crystal  space group  theory  result
Si2(CN2)N2  Aea2  r2SCAN+D4  minimum splitting between the top two valence bands near the VBM 0.00 eV; mh* along the lightest direction 2.16 m0; largest principal effective mass of holes 6.68 m0; splitting between the top two valence bands at the VBM 0.28 eV
YAgS2  I41md  r2SCAN, of the electrons alone  refr. index 2.615; birefringence 0.125